transition-state theory on rev-vdW-DF2//r2SCAN+rVV10 predicts that the reaction O-[C4H12NSi]* + CoCp2 → O-Co(C5H5)* + [C4H12NSi]C5H5 (CoCp2 = bis(cyclopentadienyl)cobalt) at a full inhibitor layer of bis(dimethylamino)dimethylsilane (bound by SiMe2(NMe2)2 + H* → SiC4H12N* + C2H7N; 2.1 per nm²), less one molecule per cell, on amorphous SiO$_2$ with 4.1 OH/nm² (1.45 nm² cell, gas at 10 Pa) (remark: not checked against measurements; from a constrained structure, not a true saddle; one patch of a glass that a learned potential made; the reference layer relaxed to a lower form; the slab has a lower form; with estimated vibrations) has a log10 of the rate constant of the reaction from the adsorbed state in s⁻¹ (250 °C) of -20.0. transition-state theory on optB88-vdW//r2SCAN+rVV10 predicts that the reaction O-[C4H12NSi]* + Hf(NMe2)4 → O-Hf(NMe2)3* + [C4H12NSi]NMe2 (Hf(NMe2)4 = tetrakis(dimethylamido)hafnium) at a full inhibitor layer of bis(dimethylamino)dimethylsilane (bound by SiMe2(NMe2)2 + H* → SiC4H12N* + C2H7N; 1.8 per nm²), less one molecule per cell, on amorphous Al2O3 with 7.2 OH per nm² (1.11 nm² cell, gas at 10 Pa) (remark: not checked against measurements; crowded by its periodic images; from a constrained structure, not a true saddle; one patch of a glass that a learned potential made; the slab has a lower form; with estimated vibrations) has a log10 of the rate constant of the reaction from the adsorbed state in s⁻¹ (250 °C) of -3.0. transition-state theory on rev-vdW-DF2//r2SCAN+rVV10 predicts that the reaction GeH4 → GeH3* + H* (opening one of the surface's Si-Si bonds) on H–Si(110) (every top-layer Si singly H-terminated) (1.25 nm² cell, gas at 10 Pa) (remark: this method missed its lab check on sticking probabilities; with estimated vibrations) has a log10 of the rate constant of the reaction from the adsorbed state in s⁻¹ (250 °C) of -10.9. transition-state theory on optB88-vdW//r2SCAN+rVV10 gives the reaction Mo(PhEt)2 → Mo(PhEt)* + PhEt (Mo(PhEt)2 = bis(ethylbenzene)molybdenum) at a full inhibitor layer of acetylacetone (enol) (bound by Hacac + NH2* → C5H7O2* + NH3; 3.4 per nm²), less one molecule per cell, on amorphous Si$_3$N$_4$ with 4.3×10¹⁴ cm⁻² NH$_2$ and 4.3×10¹⁴ cm⁻² NH (1.16 nm² cell, gas at 10 Pa) (remark: not checked against measurements; crowded by its periodic images; from a constrained structure, not a true saddle; its edge-sharing tetrahedra may be unusually reactive; one patch of a glass that a learned potential made; the slab has a lower form; the true top may be higher; with estimated vibrations) a log10 of the rate constant of the reaction from the adsorbed state in s⁻¹ (250 °C) of -21.7. transition-state theory on rev-vdW-DF2//r2SCAN+rVV10 gives the reaction Ru(dmbd)(CO)3 → C9H9O3Ru* + H* (by C-H scission; Ru(dmbd)(CO)3 = tricarbonyl(2,3-dimethylbutadiene)ruthenium) at a full inhibitor layer of butanal (bound by butanal → C4H7O* + ½ H2; 3.8 per nm²) on bare Ru(0001) (1.57 nm² cell, gas at 10 Pa) (remark: not checked against measurements; an unconfirmed saddle; the inhibitors move aside, over an unknown barrier; with estimated vibrations) a log10 of the rate constant of the reaction from the adsorbed state in s⁻¹ (250 °C) of -3.1. transition-state theory on ωB97M-V//r2SCAN+rVV10 predicts that the reaction C3H9OSi* + H2 → C3H10OSi + H* at a full inhibitor layer of (dimethylamino)trimethylsilane (bound by SiMe3(NMe2) + H* → SiC3H9* + C2H7N; 2.7 per nm²) on OH-terminated a-WO$_3$ (4.1 OH/nm²) as a model for tungsten native oxide (1.46 nm² cell, gas at 10 Pa) (remark: r2SCAN+rVV10 missed its lab check on layers' densities and losses; one patch of a glass that a learned potential made; with estimated vibrations) has a log10 of the rate constant of the reaction from the adsorbed state in s⁻¹ (250 °C) of -13.7. transition-state theory on ωB97M-V//r2SCAN+rVV10 gives the reaction O-H* + MoO2Cl2 → O-MoOCl2(OH)* on m-ZrO$_2$($\bar{1}$11) hydroxylated with 4.5 bridging OH nm⁻² (1.33 nm² cell, gas at 10 Pa) (remark: r2SCAN+rVV10 missed its lab check on sticking probabilities; includes a rearrangement of the surface; with estimated vibrations) a log10 of the rate constant of the reaction from the adsorbed state in s⁻¹ (250 °C) of -1.2. transition-state theory on ωB97M-V//r2SCAN+rVV10 predicts that the reaction Ru(tmm)(CO)3 → Ru(tmm)(CO)2* + CO (Ru(tmm)(CO)3 = tricarbonyl(trimethylenemethane)ruthenium) at a full inhibitor layer of acetic acid (bound by AcOH + OH* → C2H3O2* + H2O; 4.1 per nm²), less one molecule per cell, on amorphous TiO$_2$ with 4.1 OH/nm² (1.46 nm² cell, gas at 10 Pa) (remark: not checked against measurements; from a constrained structure, not a true saddle; its electronic state is in doubt; one patch of a glass that a learned potential made; with estimated vibrations) has a log10 of the rate constant of the reaction from the adsorbed state in s⁻¹ (250 °C) of -4.3.